formula, space group, theory, net moment [μB per atom]
Be1 N1 Zr2, Cmcm, r2SCAN meta-GGA, 0.0
Br3 Cr1 Cs1, C2/c, r2SCAN+U, 0.0
PCl3, Pnma, r2SCAN+rVV10, 0.0
Fe8 Ge3 O16, P1, r2SCAN+U, 0.0